DFT results

Formula; Symmetry; Functional; Lattice constant a [Å]; Lattice constant c [Å]
LaCo9Pt2; P4/mbm; GGA-PBE; 8.212; 4.791